Simulation summary

crystal	space group	functional	E_form [eV/atom]
tetragonal In3 Pd12 Ti1	P4/mmm, tetragonal	DFT (r2SCAN)	-0.54
monoclinic C12H12CuN2O6S	C2/c, monoclinic	r2SCAN+rVV10	-0.42
monoclinic Al2 Ni1 Zr2	C2/c, monoclinic	DFT (r2SCAN)	-0.52
orthorhombic ordered Hf0.5Ti0.5Rh	Cmcm, orthorhombic	DFT (r2SCAN)	-0.82
MgFe3Cr8O16	P-4m2	r2SCAN+U	-2.28
monoclinic Hf1 Mg1 N4 Nb2	P2/m, monoclinic	DFT (r2SCAN)	-1.42
hexagonal Al2 Pd4 Y1 Zr1	P-6m2, hexagonal	DFT (r2SCAN)	-0.90
cubic Co6 Pd1 Sc12	Im-3, cubic	DFT (r2SCAN)	-0.20